intermetallic LaPd<sub>6</sub>Sn (space group Fm-3m) by r2SCAN meta-GGA => net moment 0.0 μB per atom
Cs<sub>2</sub>TeCl<sub>2</sub>F<sub>4</sub> (space group P-1) by r2SCAN meta-GGA => volume 28 Å³ per atom